Calculated properties

Calculations on hexagonal TiNb2C in P6_3/mmc with vdW-DF yield a density of states within about 0.2 eV of the Fermi level of 1.130 states/eV per atom. With DFT-PBEsol, we obtain for the (010) surface of tetragonal IrGaAl4 in I4_1/amd (film thickness 8.4 Å) a density of states within about 0.2 eV of the Fermi level of 0.410 states/eV per atom. With DFT-PBEsol, we obtain for the (100) surface of orthorhombic Ti2RuCoSi2 in Pmn2_1 (film thickness 7.6 Å) a density of states within about 0.2 eV of the Fermi level of 0.857 states/eV per atom. Calculations on the (110) surface of ScAgZnAl in F-43m (4.5 Å film) with DFT-r2SCAN yield a density of states within about 0.2 eV of the Fermi level of 0.901 states/eV per atom. With r2SCAN+D3(BJ), we obtain for a sheet of YGaI in P-3m1 (2 layers) a density of states within about 0.2 eV of the Fermi level of 0.200 states/eV per atom. With DFT-HSE06, we obtain for the (10-11) surface of rhombohedral Ir3Cu2 in R-3m (film thickness 9.2 Å) a density of states within about 0.2 eV of the Fermi level of 0.678 states/eV per atom. With r2SCAN+SOC, we obtain for Cu8Ge in I4/mmm a density of states within about 0.2 eV of the Fermi level of 0.275 states/eV per atom. Calculations on the (001) surface of NiCuAl in Cmcm (7.6 Å film) with DFT (LDA) yield a density of states within about 0.2 eV of the Fermi level of 0.458 states/eV per atom. With r2SCAN+SOC, we obtain for the (110) surface of monoclinic NbW4 in C2/m (film thickness 8.5 Å) a density of states within about 0.2 eV of the Fermi level of 0.745 states/eV per atom. With DFT-HSE06, we obtain for the (10-10) surface of hexagonal La3IrNi2Sn3 in P-62m (film thickness 19.2 Å) a density of states within about 0.2 eV of the Fermi level of 0.310 states/eV per atom. With DFT-HSE06, we obtain for the (110) surface of tetragonal Rh2ZnGe in P4/mmm (film thickness 6.4 Å) a density of states within about 0.2 eV of the Fermi level of 0.346 states/eV per atom. With DFT-HSE06, we obtain for WCr4 in I4/m a density of states within about 0.2 eV of the Fermi level of 0.416 states/eV per atom.